Computed values

Q: What does HSE06 on r2SCAN+rVV10 geometries give for the SnS-type SnSe monolayer (at +4% strain along the armchair axis with the other axis held, in a form with no polar shift, on the polar form's lattice) (remark: not checked against measurements)?
A: The total energy minus that of the polar form is 166.62 meV per 4-atom cell.

Q: What does r²SCAN give for a single layer of SnS-type SnS (at +4% strain along the zigzag axis with the other axis held, in a form with the polar displacement turned along the zigzag axis, on the polar form's lattice) (remark: not checked against measurements)?
A: The total energy minus that of the polar form is 180.22 meV per 4-atom cell.